First-principles data

Crystal & Space group & Case & Method & Remark & Result \\
\hline
SiO$_2$ & P6$_3$22 & (0001) biaxial strain, ε = -1.2% & SevenNet-0+D3(BJ) (machine-learned potential) & - & strain-induced change in total energy 0.928 meV per atom; ⟨σ$_∥$⟩ (tension positive) -0.805 GPa \\
Mo4GaTe8 & F-43m & +2% biaxial strain in the (001) plane, other dimensions held & DFT (PBE) & doubtful: the average over energy may be far from the value at the Fermi level itself, and can even change the other way & average DOS within approximately ±0.4 eV of the Fermi level 0.395 states/eV per atom; spin polarization ratio near the Fermi energy -25.25 % \\
spinel ZnNi$_2$O$_4$ & - & (111)-plane biaxial strain: +2%, cell clamped out of plane & DFT (PBEsol) & - & mean NN distance 1.958 angstrom; minimum first-shell distance around Zn 1.981 angstrom; maximum distance from Zn to its first-shell neighbors 1.997 angstrom \\
TiSiC$_2$ & P3m1 & -1% axial strain in the [0001] direction & DFT (PBE) & without LO-TO splitting & highest optical phonon frequency at Γ 799 cm-1 \\